DFT results

Crystal & Symmetry & Case & Functional & Substitution energy [eV] \\
\hline
GeSi3O8 & P2/m & Al substituting for Si (site 1 of 2), 1 in 12 & PET-OMat-S (machine-learned potential) & 0.40 \\